Computed values

crystal; case; theory; remark; shortest N-Ta distance from the solute [Å]; Bader partial charge of the N impurity atom [e]; nitrogen solute atomic volume from Voronoi analysis [Å³]
interstitial N at the coincidence interface of B20 CoSi(001) with bcc Ta(110); most stable site, one solute atom per 1.15 nm², matched at 6:15 surface cells, rotated by 1°, Ta strained by 2.7% and -3.2%; r²SCAN; "an idealized interface, with no sites tried inside the Ta; the host has moments that may be an artifact; the interface was relaxed in a higher electronic state"; 1.99; -1.73; 10.9